{"compound": "amorphous ternary oxide containing gallium and zinc in a mole ratio of 1 to 1", "system": "O atom (bonded to 1 Ga and 2 Zn; 3.10 Å from the defect) at an O vacancy holding one H (charge -1; as H on metal; the missing O was bonded to 2 Ga and 1 Zn; nearest metals Ga at 1.7 Å, Ga at 2.0 Å, Zn at 2.2 Å, Ga at 3.6 Å and Ga at 3.6 Å)", "method": "DFT-r2SCAN", "remark": "such values missed their lab check; a learned potential made the glass; metals trap two of the electrons", "¹⁷O quadrupolar coupling constant C_Q [MHz]": 4.77, "η (EFG)": 0.45}
{"compound": "amorphous ternary oxide containing indium and gallium in a mole ratio of 1 to 5", "system": "O atom (bonded to 1 In and 2 Ga at 1.88 to 2.07 Å), pristine structure from quench run 5", "method": "r²SCAN with semicore states", "remark": "such values missed their lab check; a learned potential made the glass", "¹⁷O quadrupolar coupling constant C_Q [MHz]": 5.32}